Crystal & Space group & Functional & B$_0$ [GPa] \\
\hline
Ag$_2$SnSSe$_2$ & No. 36 & DFT-PBEsol & 52 \\